Task: estimate the MS2 result for C3 Ge1 Si4 (Pmm2, orthorhombic) (at p = 8 GPa).
Answer: DOS within ~0.2 eV of E_F 0.127 states/eV per atom

Task: estimate the LDA result for Li1 Na1 O4 Ti2 (C2/m, monoclinic) (-1% (001) biaxial strain).
Answer: DOS within ~0.2 eV of E_F 0.440 states/eV per atom